Computed values

Calculations on tetragonal SrTe₂ (P4/nmm, tetragonal) with r2SCAN+rVV10 yield a magnetic moment of 0.00 μB/atom.
With HSE06 hybrid DFT, we obtain for orthorhombic Ag₂Te (Cmcm, orthorhombic) a magnetic moment of 0.00 μB/atom.
Calculations on Li2CuUO4 (I-4m2) with r2SCAN+U yield a magnetic moment of 0.00 μB/atom.
Calculations on NaLi2Sb (Pmm2) with r2SCAN meta-GGA yield a magnetic moment of 0.00 μB/atom.
With r2SCAN meta-GGA, we obtain for Co3ScO6 (C2/m) a magnetic moment of 0.00 μB/atom.
Calculations on tetragonal YIrP (I4₁md, tetragonal) with r2SCAN meta-GGA yield a magnetic moment of 0.00 μB/atom.
With r2SCAN+rVV10, we obtain for cubic Cs₂NaCoF₆ (Fm3̄m, cubic) a magnetic moment of 0.00 μB/atom.
Calculations on trigonal Cs₂NaBiBr₆ (P3̄m1, trigonal) with r2SCAN+rVV10 yield a magnetic moment of 0.00 μB/atom.
Calculations on orthorhombic NaSrRh₄B₄ (F222, orthorhombic) with r2SCAN meta-GGA yield a magnetic moment of 0.00 μB/atom.
With DFT-LDA, we obtain for trigonal BiPdTe (P3̄m1, trigonal) a magnetic moment of 0.00 μB/atom.
Calculations on orthorhombic NiZn (Pmma, orthorhombic) with DFT (PBEsol) yield a magnetic moment of 0.00 μB/atom.
With DFT (PBEsol), we obtain for hexagonal YCd₂ (P6/mmm, hexagonal) a magnetic moment of 0.00 μB/atom.